Calculated properties

[r2SCAN+rVV10] otherwise H-terminated Si(001)-(2×1), reaction SbH3(g) → SbH2* + H* (dissociative adsorption) at the two atoms of one dimer (bare Ge and bare Ge), A = 2.36 nm² per surface cell (remark: this method missed its lab check on barriers): activation energy with respect to the adsorbed reactant = 0.46 eV, energy of the transition state above the separated reactants = -0.30 eV, backward reaction barrier = 1.94 eV
[r2SCAN+rVV10] a-Si3N4 surface bearing 4.3 NH2 groups and 4.3 NH groups per nm², reaction N-H* + Mo(NMe2)4 → N-Mo(NMe2)3* + HNMe2 (Mo(NMe2)4 = tetrakis(dimethylamido)molybdenum), A = 1.16 nm² per cell (remark: this method missed its lab check on barriers; its edge-sharing tetrahedra may be unusually reactive; one patch of a glass that a learned potential made; the adsorbed and transition states count from slightly different forms of the surface; the slab has a lower form): energy barrier with respect to the adsorbed state = 0.71 eV
[RPBE//r2SCAN+rVV10] H/Si(110) at a coverage of one H on every top-layer Si atom, etch step (*Si)(*SiH)2SiH + H2(g) → (*SiH)2SiH2 + *SiH (H2 breaking the Si-Si back bond), simulation cell of 1.25 nm² (remark: r2SCAN+rVV10 missed its lab check on barriers): reaction barrier measured from the adsorbed initial state = 2.75 eV, ΔE_TS vs. isolated reactants = 2.76 eV, ΔE‡_rev = 2.23 eV
[HSE06-D3(BJ)//r2SCAN+rVV10] OH-terminated α-quartz SiO2(0001) (9.7 geminal silanols/nm²), etch step (*O)2SiF(OH) + H2O(g) → (*O)SiF(OH)2 + *OH (H2O breaking the Si-O back bond), surface area of 1.44 nm² per cell (remark: r2SCAN+rVV10 missed its lab check on barriers; a higher saddle may lie on the way): reaction barrier with respect to the adsorbed reactant = 1.64 eV, ΔE_TS (relative to the separated reactants) = 1.12 eV, backward reaction barrier = 1.11 eV
[r2SCAN+rVV10] hydroxylated m-HfO2(-111) with 2.3 terminal and 2.3 bridging OH plus 2.3 H2O per nm², etch step *Hf + *OH + HI(g) → *Hf-I + H2O(g) (HI turning OH into H2O), surface area of 1.31 nm² per cell (remark: not checked against measurements; no saddle was found): transition-state energy relative to the initial state of the path = 0.00 eV, highest overall barrier between any state and a later state, with the desorption step counted = 1.18 eV
[optB88-vdW//r2SCAN+rVV10] (0001) surface of ruthenium with all fcc hollow sites occupied by hydrogen atoms, reaction HfCp(NMe2)3 → C11H22HfN3* + H* (by C-H scission; HfCp(NMe2)3 = (cyclopentadienyl)tris(dimethylamido)hafnium), A = 1.01 nm² per cell (remark: r2SCAN+rVV10 missed its lab check on barriers; a lower, reacted state exists): energy barrier with respect to the adsorbed state = 1.31 eV
[HSE06-D3(BJ)//r2SCAN+rVV10] hydroxylated ZrO2 (monoclinic) (001), 7.5 bridging OH/nm^2, reaction O-H* + O-HfCl3* → (O)2HfCl2* + HCl (later ligand exchange; following O-H* + HfCl4 → O-HfCl3* + HCl; the grafted Hf is bonded to two O and one OH of the surface), A = 1.07 nm² per surface cell (remark: r2SCAN+rVV10 missed its lab check on barriers; a lower path may exist; the saddle may be that of another motion): activation energy E_a = 1.99 eV, backward barrier from the adsorbed products = 0.13 eV, energetic span δE, max(E_j − E_i) with state j after state i, desorption included = 2.34 eV
[RPBE//r2SCAN+rVV10] bare Co(0001), reaction MoO2Cl* → MoO2* + Cl* (further dissociation; following MoO2Cl2 → MoO2Cl* + Cl*; the grafted Mo is bonded to four Co of the surface), 0.84 nm² cell (remark: not checked against measurements): activation energy E_a = 0.81 eV, backward reaction barrier = 0.05 eV
[rev-vdW-DF2//r2SCAN+rVV10] a-Al2O3 with a surface OH coverage of 7.2 per nm², reaction C4H11Si* + H* → C4H10 + H2Si* at a full inhibitor layer of butylsilane (bound by SiH3(nBu) + H* → SiC4H11* + H2; 2.7 per nm²), A = 1.11 nm² per cell (remark: r2SCAN+rVV10 missed its lab check on layers' densities and losses; one patch of a glass that a learned potential made; the slab has a lower form): reaction barrier = 1.67 eV, reaction energy to the adsorbed products = -0.53 eV, ΔE_r (gaseous product desorbed) = 0.04 eV, energy required to desorb the gaseous product = 0.58 eV
[r2SCAN+rVV10] clean Mo(110), reaction Mo(C6H6)2 → C12H11Mo* + H* (by C-H scission) at a full inhibitor layer of acetic acid (bound by AcOH → C2H3O* + O* + ½ H2; 3.9 per nm²), less one molecule per cell,, A = 1.54 nm² per cell (remark: not checked against measurements; a spectator ligand has slipped on or left its metal; an unconfirmed saddle; the inhibitors move aside, over an unknown barrier): energy barrier with respect to the adsorbed state = 0.07 eV
[ωB97M-V//r2SCAN+rVV10] fluorinated bixbyite In2O3(111) with 3.4 F/nm², ligand transfer F* + SiCl2(CH3)2 → Cl* + SiFCl(CH3)2, which hands Cl to a top In atom (originally bonded to 3 O and 3 F), surface area of 1.78 nm² per cell (remark: r2SCAN+rVV10 missed its lab check on barriers): reaction barrier with respect to the adsorbed reactant = 0.76 eV, ΔE_TS (relative to the separated reactants) = 0.27 eV, backward barrier from the adsorbed product state = 1.65 eV, highest overall barrier between any state and a later state, with the desorption step counted = 0.76 eV
[r2SCAN+rVV10] bare C54-phase TiSi2(001), reaction aniline → C6H6N* + H* (by C-H scission), A = 1.57 nm² per cell (remark: this method missed its lab check on barriers; includes a rearrangement of the surface; the slab has a lower form): energy barrier with respect to the adsorbed state = 1.38 eV
[r2SCAN+rVV10] clean TiN(100), reaction SiMe2(nBu)(NMe2) → C8H20NSi* + H* (by C-H scission, on the surface's metal atoms; SiMe2(nBu)(NMe2) = butyl(dimethylamino)dimethylsilane), A = 1.16 nm² per cell (remark: this method missed its lab check on barriers; crowded by its periodic images): energy barrier with respect to the adsorbed state = 1.52 eV, saddle-point energy relative to the isolated reactants = -0.01 eV
[HSE06-D3(BJ)//r2SCAN+rVV10] 4H-SiC(000-1) with bilayer-height steps and H termination away from the reaction site, reaction F* + H* → HF(g) (recombinative desorption) at an atom of a step's edge and a top atom bonded to it (Si-F and C-H), A = 2.62 nm² per surface cell (remark: r2SCAN+rVV10 missed its lab check on barriers; the saddle may be that of another motion): activation energy E_a = 4.02 eV, backward barrier from the adsorbed products = 0.00 eV, energetic span δE, max(E_j − E_i) with state j after state i, desorption included = 4.34 eV
[rev-vdW-DF2 on r2SCAN+rVV10 geometries] amorphous H12Si108 (a-Si:H, 10 at.% H), reaction Si-H + H2 → Si-H + H2 of one molecule with one Si-H bond, at one 1.5 Å bond picked for a low transition state, with the attacked Si bonded to 1 H and 3 Si, and the leaving H to 1 Si (remark: barely checked against measurements; a learned potential made the glass; other bonds change too; probably about 0.2 eV too low, to judge by coupled cluster on molecules; the highest of 2 saddles; a higher saddle may lie on the way): transition-state energy above the molecule's lowest state beside the bond = 0.66 eV
[ωB97M-V//r2SCAN+rVV10] a-Ta2O5 with a surface OH coverage of 4.7 per nm², reaction C2H3O2* + H2O → AcOH + OH* at a full inhibitor layer of acetic acid (bound by AcOH + OH* → C2H3O2* + H2O; 3.9 per nm²), A = 1.27 nm² per cell (remark: r2SCAN+rVV10 missed its lab check on layers' densities and losses; includes a rearrangement of the surface; one patch of a glass that a learned potential made; the reference surface relaxed to a lower form; the slab has a lower form): energy barrier with respect to the adsorbed state = 0.29 eV
[optB88-vdW//r2SCAN+rVV10] amorphous MoO3 with 4.1 OH per nm² (a model of molybdenum's native oxide), reaction Ru(acac)2(CO)2 → Ru(acac)2(CO)* + CO (Ru(acac)2(CO)2 = bis(acetylacetonato)dicarbonylruthenium), 1.46 nm² cell (remark: r2SCAN+rVV10 missed its lab check on barriers; from a constrained structure, not a true saddle; its electronic state is in doubt; one patch of a glass that a learned potential made): energy barrier with respect to the adsorbed state = 1.70 eV, saddle-point energy relative to the isolated reactants = 0.34 eV
[r2SCAN+rVV10] bare Rh(111), reaction CoCp(CO)2 → Co(C5H5)(CO)* + CO* (dissociative adsorption), 0.99 nm² cell (remark: this method missed its lab check on barriers; r2SCAN+rVV10's magnetism here may be an artefact): activation energy with respect to the adsorbed reactant = 0.04 eV, energy of the transition state above the separated reactants = -3.22 eV, backward reaction barrier = 0.71 eV